Computed values

Measurements on CdSe (wurtzite, P63mc) find an electron affinity of 4.95 eV (300 K). Calculations on a (11-20) slab of hexagonal cadmium selenide (slab thickness = 6.5 Å) with DFT (PBEsol) yield an E_vac − E_CBM of 4.07 eV.

With PBE+D3(BJ), we obtain for a (100) slab of SnGeO4 (#113) (slab thickness = 4.7 Å) an E_vac − E_CBM of 5.91 eV.